Computed values

TiRh2Ga (space group P4/mmm) by DFT-PBEsol (remark: without LO-TO splitting) -> top optical phonon 271 cm-1
trigonal InKS2 (space group P3m1, #156) by PET-OMat-S (machine-learned potential) -> energy of formation -0.81 eV/atom
Al4NP2As (space group Pm) by DFT-r2SCAN -> mean distance from the Al site to its first shell of neighbours 2.231 Å
tetragonal Hg4MgSe5 (space group I-4, #82) by GW (G₀W₀@HSE06) -> calculated smallest direct gap 0.685 eV
tetragonal Zn3Au2Rh (space group P4/mmm, #123) by DFT-r2SCAN -> resistivity from phonons at 300 K (in the basal plane) 9.097 μΩ cm, resistivity from phonons at 300 K (along c) 8.650 μΩ cm, electron-phonon coupling constant λ 0.329, electrons' mean free path at 300 K 14.11 nm
tetragonal MgBeSe2 (space group I-42d, #122) by DFT-PBEsol -> static permittivity 8.1
cubic CdMg3 (space group Pm-3m, #221) by DFT-HSE06 -> calculated band gap 0.00 eV
triclinic SiGeO4 (space group P1, #1), at a pressure of 2 GPa by DD-PBE0+SOC -> calculated band gap 8.66 eV
La2AlCd (space group P4/mmm) by PET-OMat-S (machine-learned potential) -> bulk modulus 46 GPa
tetragonal Zn5S2Te3 (space group I-4m2, #119) by DFT-PBEsol -> mean electron mass 0.10 m_e
monoclinic In3Al3P5Bi (space group Cm, #8) by DFT-PBEsol -> lowest optical phonon at the zone centre (negative if imaginary) 30.52 cm⁻¹
trigonal Ba3OS2 (space group P-3m1, #164), uniaxial [1-100] strain of +1.6% by DFT-r2SCAN -> lowest optical phonon at the zone centre (negative if imaginary) 50.23 cm⁻¹